CH$_{3}$C(CH)CH* on Mo(110) | rev-vdW-DF2 (remark: this method missed its lab check) | ΔE$_{form}$ (ref. CH$_{4}$(g) and H$_{2}$(g)): 2.10 eV
Ru(acac)(CO) adsorbed on the Ru(10$\bar{1}$5) surface, acac: acetylacetonate | rev-vdW-DF2 (remark: this method missed its lab check) | formation energy referenced to solid Ru and gas-phase CH$_{4}$, H$_{2}$O and H$_{2}$: 4.12 eV
N-for-O substitution in amorphous In-Ga oxide with 1 In to every 2 Ga, on O site, pre-defect bond distances to Ga/In/In = 1.83/2.06/2.15 Å, E$_{C}$ − E$_{F}$ = 0, w.r.t. ½N$_{2}$ and ½O$_{2}$ | HSE (remark: a learned potential made the glass; not checked against measurements, and a related check on crystals missed; a single hole may be bound too weakly; one site in one model) | defect formation energy, q = 0: 4.49 eV
single F-for-O substitution in an amorphous InGaZnO$_{4}$ model obtained by cooling at 3 K ps⁻¹, fourfold-coordinated O site, originally 1.88 Å from Ga, 2.02 and 2.10 Å from two Zn, 2.29 Å from In, Fermi level at the bottom of the conduction band, ½F$_{2}$ and ½O$_{2}$ as references | HISS (remark: a learned potential made the glass; not checked against measurements; one site in one model) | defect formation energy, q = +1: -0.56 eV
SiCl adsorbed on Si-terminated tetragonal MoSi2(112) precovered with 12.1 O per nm², 1.24 nm² cell | optB88-vdW//rev-vdW-DF2 (remark: the same calculation in rev-vdW-DF2 missed its lab check on clean surfaces; the surface itself rearranges; the layer rearranges into a lower form than its reference; may include a further rebuilding of the surface) | formation energy taking SiH$_{4}$(g), HCl(g) and H$_{2}$(g) as reference states: -0.43 eV | shift in adsorption energy vs. the clean surface (positive if weaker): 0.55 eV
N$_{2}$ molecule at an interstitial site in amorphous InGaZnO with an In:Ga:Zn ratio of 2:1:1, site next to a void, relaxing at q = 0 to an N$_{2}$ molecule with one N–In bond of 2.43 Å and no metal bond on the other N, Fermi level at the CBM, referenced to gas-phase N$_{2}$ | r²SCAN (remark: a learned potential made the glass; not checked against measurements; without dispersion; one site in one model) | defect formation energy, q = 0: 1.79 eV
HfNCl* on Hf/N-terminated HfN(100) | RPBE//rev-vdW-DF2 (remark: the same calculation in rev-vdW-DF2 missed its lab check) | formation energy referenced to solid Hf and gas-phase HCl, NH$_{3}$ and H$_{2}$: -1.75 eV
O_i defect in amorphous Ga-Zn oxide, cation ratio Ga:Zn = 1:2, at a site where it rests at charge 0 as a peroxide ion, with O bonded to Zn at 1.97 Å, Ga at 2.21 Å, Zn at 2.24 Å, and O bonded to Zn at 1.93 Å, Zn at 2.00 Å, Fermi level at the conduction band minimum, against ½O2 | r²SCAN (remark: a learned potential made the glass; not checked against measurements, and a related check on crystals missed; one site in one model; includes a lasting rearrangement of the glass) | defect formation energy, q = -2: -1.06 eV
SiI adsorbed on the Si-terminated CoSi$_{2}$(111) surface | RPBE//rev-vdW-DF2 (remark: the same calculation in rev-vdW-DF2 missed its lab check) | formation energy taking SiH$_{4}$(g), HI(g) and H$_{2}$(g) as reference states: -1.22 eV
H_O (one H on an O site) in amorphous In-Sn-Zn oxide with In:Sn:Zn = 3:1:2, averaged over sites, E$_{F}$ = CBM, ½O$_{2}$ and ½H$_{2}$ references | HISS (remark: a learned potential made the glass; not checked against measurements; some of its traps are shallow in r2SCAN, and may ionise in a larger cell) | defect formation energy, q = -1: 4.62 eV
a-In-Ga-Zn-O (In:Ga:Zn = 3:2:1) containing an F_i defect, at a site where it rests at charge -1 as a fluoride ion, with F bonded to In at 2.11 Å, Zn at 2.23 Å, In at 2.28 Å, Zn at 2.37 Å, Fermi level at the conduction band minimum, against ½F2 | HSE06 (relaxed in HSE06) (remark: a learned potential made the glass; not checked against measurements; one site in one model) | defect formation energy, q = -1: -2.56 eV
CH2C(O)CHC(CH2)O adsorbed on Rh(111) | optB88-vdW//rev-vdW-DF2 (remark: the same calculation in rev-vdW-DF2 missed its lab check) | formation energy taking CH$_{4}$(g), H$_{2}$O(g) and H$_{2}$(g) as reference states: 4.39 eV
a-In-Ga-Zn-O (In:Ga:Zn = 1:3:2) containing an O_i defect, site that forms a peroxide in charge state 0, with one O bonded to Ga at 1.87 Å and Zn at 2.06 and 2.44 Å and the other to Zn at 1.94 and 1.99 Å, E$_{F}$ at the CBM, referenced to ½O$_{2}$ | HSE06 (relaxed in HSE06) (remark: a learned potential made the glass; not checked against measurements, and a related check on crystals missed; one site in one model) | defect formation energy, q = 0: 1.07 eV | defect formation energy, q = -1: 0.55 eV | defect formation energy, q = -2: -1.14 eV
Ti(HF)NF$_{3}$* on N/Ti-terminated TiN(100) | r2SCAN+rVV10//rev-vdW-DF2 (remark: the same calculation in rev-vdW-DF2 missed its lab check; some starts fell apart, so it may be short-lived) | formation energy referenced to solid Ti and gas-phase HF, NH$_{3}$ and H$_{2}$: -8.30 eV
NH2 adsorbed on Si-terminated IrSi(011) (axes b < a < c) | optB88-vdW//rev-vdW-DF2 (remark: the same calculation in rev-vdW-DF2 missed its lab check) | ΔE$_{form}$ (ref. NH$_{3}$(g) and H$_{2}$(g)): -0.95 eV
SiC adsorbed on Si-terminated MnP-type RhSi(011) (axes b < a < c) | r2SCAN+rVV10//rev-vdW-DF2 (remark: the same calculation in rev-vdW-DF2 missed its lab check; the surface itself rearranges) | formation energy taking CH$_{4}$(g), SiH$_{4}$(g) and H$_{2}$(g) as reference states: 2.71 eV